Computed values

We ran r2SCAN on AgMn2Hf3 (P4/mmm) (under an applied pressure of 15 GPa) and found that its electronic DOS in a window of about ±0.2 eV centered on the Fermi energy is 0.570 states/eV per atom. We ran r2SCAN on B2 PuSe and found that its electronic DOS in a window of about ±0.2 eV centered on the Fermi energy is 0.768 states/eV per atom, its average band velocity magnitude at EF is 2.200 10⁵ m/s, its spin polarization P close to the Fermi level is 98.89 %, its GH is 38.22 GPa, its isotropic Young's modulus in the Voigt–Reuss–Hill (VRH) scheme is 98.80 GPa and its elastic constant C11 is 123.8 GPa.